Simulation summary

Within DFT-PBEsol, Y2O2S [P-3m1] (on the lattice of Bi2O2S) (remark: without LO-TO splitting) is found to have a highest optical phonon frequency at Γ of 423 1/cm. Within DFT (LDA), Zn$_{2}$Cu$_{2}$MgSr [P$\bar{3}$m1, #164] (remark: without LO-TO splitting) is found to have a highest optical phonon frequency at Γ of 290 1/cm. Al$_{3}$RhIr$_{2}$ [Cmmm, #65] (-2% isotropic strain within the (001) plane) was studied in hybrid DFT (HSE06) (remark: without LO-TO splitting), where its highest optical phonon frequency at Γ equals 381 1/cm. RhNiCuIn [F-43m] was studied in DFT-PBEsol (remark: without LO-TO splitting), where its highest optical phonon frequency at Γ equals 226 1/cm. Within DFT-PBEsol, GaCdInF$_{6}$ [P312, #149] (remark: without LO-TO splitting) is found to have a highest optical phonon frequency at Γ of 482 1/cm. Zn$_{4}$CaO$_{5}$ [I4/mmm, #139] was studied in DFT-PBEsol (remark: without LO-TO splitting), where its highest optical phonon frequency at Γ equals 557 1/cm. PbSi$_{4}$C$_{4}$Sn [P3m1, #156] was studied in DFT-PBEsol (remark: without LO-TO splitting), where its highest optical phonon frequency at Γ equals 859 1/cm. Hf4CoP [I422] was studied in DFT-PBEsol (remark: without LO-TO splitting), where its highest optical phonon frequency at Γ equals 349 1/cm. Within optPBE-vdW, chalcopyrite ZnSnAs2 [I-42d] (remark: without LO-TO splitting) is found to have a highest optical phonon frequency at Γ of 221 1/cm. Within DFT (r2SCAN), AlGa$_{2}$As$_{2}$Sb$_{5}$ [R3m, #160] (remark: without LO-TO splitting) is found to have a highest optical phonon frequency at Γ of 299 1/cm. Within DFT-PBEsol, Pb$_{2}$SnSSe$_{2}$ [P$\bar{3}$m1, #164] (remark: without LO-TO splitting) is found to have a highest optical phonon frequency at Γ of 202 1/cm. BaSr3O4 [Pm-3m] was studied in optB88-vdW (remark: without LO-TO splitting), where its highest optical phonon frequency at Γ equals 311 1/cm.